Calculated properties

Within r2SCAN+D4, the (100) surface of Ba4SbBiO [I4mm] (10.4 Å film) is found to have an ionization energy of 2.25 eV.
A vanadium atom occupying a titanium lattice site in Ti<sub>4</sub>N<sub>5</sub> [I4/m] (on 1 of 16 sublattice sites) was studied in HSE06 hybrid DFT (remark: doubtful: it includes the strain energy of another functional's geometry), where its substitution energy equals 1.45 eV.